Sb2Te2ClI [#156] / PBE+D3(BJ) (remark: doubtful) / mean electronic relative permittivity 12.85 / long-wavelength refractive index (mean over directions) 3.585
cubic RbCdF3, +1.5% shear strain between [001] and [110] / DFT (PBE) / mean electronic relative permittivity 2.427 / long-wavelength refractive index (mean over directions) 1.558
Li3N [P6/mmm], +1% biaxial strain in the (0001) plane / DFT (PBE) (remark: doubtful) / mean electronic relative permittivity 5.869 / long-wavelength refractive index (mean over directions) 2.423 [measured: unstrained Li3N (P6/mmm): refractive index = 2.12 (at 589 nm)]
YScInN3 [#107] / DFT (PBE) (remark: doubtful) / mean electronic relative permittivity 10.55
Ga2Al2P3As [#6], +1.2% biaxial strain in the (100) plane / DFT (PBEsol) (remark: doubtful) / mean electronic relative permittivity 10.15 / long-wavelength refractive index (mean over directions) 3.187
Sc3InAl2N6 [Cm], +0.75% biaxial strain in the (001) plane / DFT (PBEsol) (remark: doubtful) / mean electronic relative permittivity 8.593 / long-wavelength refractive index (mean over directions) 2.931
InGaS2 [R3m] / PBE+D3(BJ) (remark: doubtful) / mean electronic relative permittivity 7.008
cubic BaTiO3 [Pm-3m] / DFT (PBE) / mean electronic relative permittivity 6.574 / long-wavelength refractive index (mean over directions) 2.564 / birefringence (extraordinary less ordinary index) 0.000 [measured: refractive index = 2.42 (cubic, paraelectric phase at the Curie point); BaTiO3 (P4mm): electronic permittivity = 5.76 (approximate, square of visible refractive index 2.4), size of the birefringence = 0.07 (single crystal)]
TiO2 [#62] / DFT (PBEsol) / mean electronic relative permittivity 4.350 / long-wavelength refractive index (mean over directions) 2.086 / lowest optical phonon at the zone centre (negative if imaginary) 20.77 cm⁻¹ [measured: TiO2 (phase not stated): refractive index = 2.9 (at 488 nm, 298 K); TiO2 (rutile, P42/mnm): electronic permittivity = 7.37 (weighted mean over directions)]
Cu2InAlO4 [#10] / DFT (PBE) (remark: doubtful) / mean electronic relative permittivity 5.385 / long-wavelength refractive index (mean over directions) 2.321
ordered Ba0.25Sr0.75F2 [#221] / DFT (PBEsol) / mean electronic relative permittivity 2.279 / long-wavelength refractive index (mean over directions) 1.510 / birefringence (extraordinary less ordinary index) 0.000
LiGaAsCl [I212121], at 3 GPa / DFT (PBE) (remark: doubtful) / mean electronic relative permittivity 6.585